First-principles data

ωB97M-V/SMD//B3LYP-D4 with 12 explicit outer waters gives the aqueous half-reaction [WO(OH)4(H2O)]⁻ + H⁺ + e⁻ ⇌ [W(OH)5(H2O)]⁻ (remark: the method's mean absolute error on like measurements is 0.19 V) a standard reduction potential on the SHE scale of -0.94 V.

r2SCAN+rVV10 predicts that Ni3 on S-deficient monolayer MoS2 (freestanding, one S vacancy per 16 top S sites) (most favorable stacked or standing-up configuration) has a smallest Ni-Ni separation within the cluster of 2.20 Å, a shortest bond length to surface S of 2.16 Å, a sum of the Bader charges of the cluster atoms of 0.21 e, a ms of the cluster (Hirshfeld, net) of 2.3 μB and a binding energy of the cluster to the surface, relative to the free cluster in the same frozen geometry (positive if bound) of 5.64 eV.

rev-vdW-DF2 gives the transition state for diffusion of B into the Si-terminated tetragonal MoSi2(112) surface (B areal density 1.2 × 10¹⁴ cm⁻², lowest-energy subsurface site no deeper than 2.15 Å ↔ lowest-energy site at 2.15–4.3 Å depth) a z(B) − z(top atoms of clean surface) of -1.44 Å, a minimum B–Si interatomic distance of 1.96 Å, a minimum B–Mo interatomic distance of 2.29 Å and a Bader charge of the boron atom of -1.47 e.

r2SCAN predicts that N on O's site in amorphous In-Ga-Zn oxide (In:Ga:Zn = 2:1:1) (at an O site originally bonded to Ga at 1.83 Å, Ga at 1.88 Å, In at 2.12 Å) (remark: a learned potential made the glass; not checked against measurements, and a related check on crystals missed; the RPA puts such levels lower in energy; one site in one model) has a (−/+) transition level below the conduction band of 0.50 eV.

r2SCAN+rVV10 gives an N atom (in C8H23HfN4; bonded to 2 C and Hf, and to W of the surface; one of 3 alike) of reacted Hf(NMe2)4 (split into C8H23HfN4 (on W) and H (on W)) on adsorbate-free W(110) (adsorbate coverage of 0.88 per nm²) (remark: other products may be lower) a min. N-C bond distance of 1.46 Å, a d_max(N–C) of 1.47 Å, a d_N-Hf of 2.14 Å, a N–W bond length to the surface of 2.29 Å and a height above the topmost non-hydrogen atom of the adsorbate-free surface of 2.3 Å.

PBEsol gives antipolar Pbca-Hf0.5Zr0.5O2 with 6.25% of the host cations replaced by titanium (on a (111) polar-phase template at -1% epitaxial strain, in its own energetically favored orientation, one Hf15Zr15Ti2O64 quasirandom configuration) (remark: not checked against measurements) a smallest pseudocubic lattice constant of 4.976 Å, a median of the three pseudocubic lattice parameters of 5.028 Å and a pseudocubic long-axis length of 5.204 Å.

r2SCAN gives a near-interface N-Si2 dangling bond in the Si3N4/Si(001) system (1.6 Å into the amorphous Si3N4 from interface 1, total charge 0, reaction: N-H + H′2 → N-H′ + HH′) (remark: one path at one site in one model; more than one step, with one saddle converged; not checked against measurements) a saddle-point energy measured from the neutral passivated site and a gas-phase H2 molecule at infinite separation of 2.83 eV.

harmonic transition-state theory on rev-vdW-DF2 gives scission of surface-bound CH2CH(C)C(CCH)CHC into surface-bound CH2CHC(CCH)CHC and a carbon adatom on Ru(10-15) (remark: this method missed its lab check on barriers) a log10 of the forward rate constant in s⁻¹ at 200 °C of 7.8, a log10 of the forward rate constant in s⁻¹ at 300 °C of 8.9, a log10 of the forward rate constant in s⁻¹ at 400 °C of 9.6 and a common logarithm of the rate constant of the back reaction in s⁻¹ per site, at 300 °C and unit coverages of -0.9.

r2SCAN+rVV10 predicts that ZrCp(NMe2)3 adsorbed on fluorinated α-Al2O3(0001), with 15.3 bridging F per nm² (molecular adsorption, coverage 0.73 nm⁻²) has a Bader charge on the adsorbate (net, positive for electron loss) of 0.04 e and an adsorption-induced vacuum level shift of 0.00 eV.

PBEsol gives rutile TiO2 with 1 Al for Ti and 1 interstitial H in 8 formula units (lowest arrangement found, (101) film clamped to the lattice of MoO2, space group P1) (remark: not checked against measurements; for one orientation of the dopants) an E(strained) − E(stress-free) of 81.7 meV per formula unit, an average in-plane normal stress (positive in tension) of 8.8 GPa, an in-plane lattice-mismatch strain via basal parameter a (negative if compressive) of 5.64 % and a strain applied to the film plane via the c lattice parameter (tension positive) of -5.50 %.

optB88-vdW//r2SCAN+rVV10 predicts that the reaction [C2F3O2]* + Hf(NMe2)4 → NMe2* + [C2F3O2]Hf(NMe2)3 (Hf(NMe2)4 = tetrakis(dimethylamido)hafnium) at a full inhibitor layer of CF3COOH (bound by CF3COOH + NH2* → C2O2F3* + NH3; 3.4 per nm²), less one molecule per cell, on amorphous Si3N4 film surface with NH2 and NH site densities of 4.3 and 4.3 nm⁻², respectively (in-plane cell area 1.16 nm²) (remark: not checked against measurements; its edge-sharing tetrahedra may be unusually reactive; one patch of a glass that a learned potential made; the slab has a lower form) has an energy change of reaction from isolated reactants to adsorbed products of -1.64 eV and a ΔE_rxn (separated reactants → separated products) of -0.80 eV.

ωB97M-V//ωB97X-D3(BJ) predicts that the gas-phase dissociation c-C4HF7⁻ (much stretched) → C4HF6 (SMILES F[C]1C(F)C(F)(F)C1(F)F) + F⁻ (parent molecule: heptafluorocyclobutane) (remark: not checked against measurements) has a dissociation energy at 0 K of 1.94 eV.

one-shot HSE06 on r2SCAN+rVV10 orbitals and geometries predicts that a slab model of the orthorhombic Pca21 HfO2 (111) surface (free-standing, 8 cation layers) (Ps along c, 1 × (F⁻ adsorbed on the + face, F replacing O on the − face) per cell of area 45 Å²) (remark: not checked against measurements) has a surface formation energy (mean of both faces, relative to the crystal and free HF and H2O at 0 K) of 0.79 J m⁻², a total energy referenced to the monoclinic (P21/c) bulk crystal and isolated HF and H2O at T = 0 K of 209.4 meV per cation, a ΔE_bulk of the parent phase relative to the m-phase (P21/c) of 71.9 meV per cation, an energy change relative to the clean slab per surface charge pair added, with HF uptake and H2O release (negative if favourable) of -3.750 eV and an ionisation energy minus that of the adsorbate-free film (taken from the bulk valence band edge, mean of both sides) of 0.20 eV.

PBE0-D3(BJ)//ωB97X-D3(BJ) predicts that the gas-phase dissociative ionization e⁻ + Ru(C2Me2)(CO)4 → Ru(C2Me2)(CO)3 + CO⁺ + 2 e⁻ (C2Me2: 2-butyne) (remark: not checked against measurements) has a reaction threshold energy from thermochemistry at 0 K of 14.90 eV.

LDA gives Lu-doped wurtzite GaN with Lu on 16.7% of cation sites ((0001) film, +1% epitaxial strain, one Ga40Lu8N48 SQS supercell) (remark: not checked against measurements) a piezoelectric coupling coefficient kt^2 of 7.1 %.

RPBE//rev-vdW-DF2 gives the reaction TaNBr4* + H* → TaNBr3* + HBr* on N-terminated ε-TaN(10-11) (remark: close to its periodic image, so may depend on the cell's size; the barrier may be far too high, as the path may not begin at the reactant's lowest pose; only an estimate, as no saddle converged) an activation energy Ea (reference: reactants adsorbed separately) of 3.31 eV.